Simulation summary

DFT (r2SCAN) predicts that Ti2TeS2 (P21/m) has a plasma energy of 1.38 eV, a root mean square (RMS) electron velocity on the Fermi surface of 2.01 ×10⁵ m/s, an interconnect figure of merit ρλ of 54.1 ×10⁻¹⁶ Ω m², an ω_p,min of 0.39 eV, a maximum plasma frequency of 2.04 eV and a ρλ product along the best axis of 25.7 ×10⁻¹⁶ Ω m².